Nb$_3$Au$_2$ (I4/mmm, No. 139), Mn-on-Au substitution, 1 in 10; HISS; electronic DOS in a window of about ±0.4 eV centered on the Fermi energy: 0.457 states/eV per atom; spin polarization ratio near the Fermi energy: -1.28 %; total spin moment per cell: 4.35 μ_B; largest single-site spin moment (m$_{max}$): 4.361 μ_B
W$_2$Mo$_{13}$ (P$\bar{1}$, No. 2), neutral W-site vacancy, 30-atom cell; HSE03; electronic DOS in a window of about ±0.4 eV centered on the Fermi energy: 0.524 states/eV per atom
RhPt$_2$Ge$_4$ (C2/m, No. 12), (010)-oriented surface, 6.7 Å film; DFT-PBEsol; surface energy γ: 1.35 J/m^2
YSiTe3 (P-31m), sheet, 3 layers; HSE06+D3; conduction band minimum below the vacuum level: 4.59 eV
CaScZn4 (F-43m); DFT-HSE06; electronic DOS in a window of about ±0.4 eV centered on the Fermi energy: 0.411 states/eV per atom
Y$_2$Zr$_2$N$_3$ (C2/m, No. 12), (001)-oriented surface, 11.1 Å film; DFT (LDA); work function φ: 3.72 eV
Sr$_3$Lu$_4$O$_9$ (R3, No. 146); DFT-PBEsol; m$_e$*: 0.39 m_e
HfCoAl$_2$ (P4/mmm, No. 123); DFT-r2SCAN; unit-cell edge length a: 2.940 angstrom; c-axis lattice parameter: 6.909 angstrom
Cd$_2$ZnSSe$_2$ (P3m1, No. 156), neutral Cd on the Zn site (next to 1 S and 3 Se), 36-atom cell; DFT-HSE06; calculated widest band gap in the vicinity of the Fermi level: 1.625 eV; calculated energy gap between occupied and unoccupied states: 1.625 eV
CsCl$_2$ (C2/m, No. 12), (010)-oriented surface, 9.4 Å film; HLE16; calculated smallest valence-to-conduction band gap at the same k-point: 1.701 eV
In$_2$Al$_2$BAs$_5$ (R3m, No. 160), neutral In-site vacancy (site 2 of 2), 40-atom cell, from the pure elements; DFT-r2SCAN (remark: doubtful); energy of formation: 2.61 eV
Sc$_2$NiPtPd$_2$ZnCd (I2$_1$2$_1$2$_1$, No. 24); SG4 (remark: doubtful: it includes the strain energy of another functional's geometry); ΔH$_{mix}$ relative to Sc$_2$Pt$_2$Pd$_2$ZnCd (P$\bar{4}$m2) and Sc$_2$Ni$_2$Pd$_2$ZnCd (P$\bar{4}$m2): 4.092 meV atom⁻¹
Y$_2$C$_3$N$_6$ (C2/m, No. 12), Ge-on-C substitution (site 1 of 2), 1 in 9; DFT-PBEsol; ΔE$_{sub}$: 2.80 eV
CaPdP (Amm2, No. 38); DFT-PBEsol; V/N: 19.4 A^3/atom
Ca$_2$Sn$_2$TeSeO$_{12}$ (C2, No. 5); DFT-PBEsol; heat of formation: -1.77 eV atom⁻¹
TiRuSi (P-62m); DFT-r2SCAN; theoretical density: 6.900 g/cc; mean NN distance: 2.489 angstrom; unit-cell edge length a: 6.458 angstrom; c-axis lattice parameter: 3.538 angstrom; mean Ru–neighbor distance (12 nearest neighbors): 2.721 angstrom
Ag$_2$Te$_2$Se (C2/m, No. 12), (001)-oriented surface, 17.1 Å film; DFT-r2SCAN (remark: doubtful: it includes the strain energy of another functional's geometry); surface energy γ: 0.59 J/m^2
Pd$_3$AgCu$_2$Au$_2$In$_4$ (P3m1, No. 156); DFT-PBEsol; V/N: 16.6 A^3/atom
V$_4$InAlC$_2$ (P$\bar{6}$m2, No. 187), (11$\bar{2}$0)-oriented surface, 4.4 Å film; DFT-r2SCAN; electronic DOS in a window of about ±0.2 eV centered on the Fermi energy: 0.401 states/eV per atom
Sc2Zr3C4 (C2/m), (001) surface, 14.1 Å film; DFT-HSE06 (remark: doubtful: it includes the strain energy of another functional's geometry); surface energy γ: 1.50 J/m^2
BaCaZn, film, in (110) orientation,, about 11 Å thick, with Eu for the outermost Ba; optPBE-vdW; electronic DOS in a window of about ±0.2 eV centered on the Fermi energy: 1.140 states/eV per atom; spin polarization ratio near the Fermi energy: 10.62 %; largest single-site spin moment (m$_{max}$): 6.702 μ_B
Ca2Pb4Te2Se3S (Pmmm); PET-OMat-S (machine-learned potential); shear modulus (VRH average): 23.77 GPa; Young's modulus E in the Hill approximation: 60.47 GPa; maximum zone-centre phonon frequency ω$_{max}$ of the modelled cell: 220.7 cm⁻¹; ΔH$_{mix}$ relative to Ca$_2$Pb$_4$Te$_3$Se$_3$ (Pmmm) and Ca$_2$Pb$_4$Se$_3$S$_3$ (Pmmm): 3.665 meV atom⁻¹; Poisson's ratio from the Hill-averaged bulk and shear moduli: 0.272; polycrystalline P-wave velocity: 3.417 km s⁻¹
LaScBi2O6 (R3), silicon replacing bismuth (site 2 of 2), 1/6 substitution; DFT-HSE06 (remark: doubtful); total spin moment per cell: 0.500 μ_B; largest single-site spin moment (m$_{max}$): 0.036 μ_B
FePt$_2$Au (R$\bar{3}$m, No. 166), (11$\bar{2}$0)-oriented surface, 8.3 Å film; r2SCAN+rVV10 (remark: doubtful: it includes the strain energy of another functional's geometry); surface energy γ: 2.18 J/m^2